DFT results

We ran PBEsol+D3 on As1 P3 Sr6 (space group Cm, #8) (remark: doubtful: it includes the strain energy of another functional's geometry) and found that its energy relative to the composition-weighted average of Sr3P2 and Sr3As2 in their P-3m1 forms is 2.024 meV per atom.

We ran HSE06 on Mg1 Rh1 Zr2 (space group P4mm, #99) (+1% uniaxial strain along [110]) and found that its frequency of the lowest Γ-point optical mode (negative values denote imaginary frequencies) is 125.3 cm^-1.

We ran LDA on Ge3 Si1 (space group Pmma, #51) (remark: without LO-TO splitting) and found that its highest optical phonon frequency at Γ is 406 cm^-1.

When O7 Sr2 Ta2 (space group Cmcm, #63) (at 20 GPa) is calculated with AM05, the calculated bandgap is 2.7 eV. As measured, O7 Sr2 Ta2 (Cmcm) at ambient pressure has a band gap of 4.5 eV.

When ZrAgIn (space group P63/mmc) is calculated with r2SCAN, the frequency of the lowest Γ-point optical mode (negative values denote imaginary frequencies) is 50.77 cm^-1.

When Al3 Nb2 Ni1 (space group P63/mmc, #194) is calculated with PBEsol, the frequency of the lowest Γ-point optical mode (negative values denote imaginary frequencies) is 134.0 cm^-1, the phonon resistivity ρph perpendicular to c at T = 300 K is 39.13 uOhm cm, the e-ph resistivity at 300 K (I ∥ c) is 9.486 uOhm cm, the electron-phonon mass enhancement parameter λ is 0.127 and the electron MFP at 300 K is 14.49 nm.

We ran HSE06 on Mn1 Pt1 Zr1 (space group P4/nmm, #129) (remark: not the ground state) and found that its E_form is -0.7 eV/atom.

We ran PET-MAD-S 1.6+D3(BJ) (machine-learned potential) on H4NI (space group P4/nmm) (remark: without LO-TO splitting) and found that its highest optical phonon frequency at Γ is 3228 cm^-1.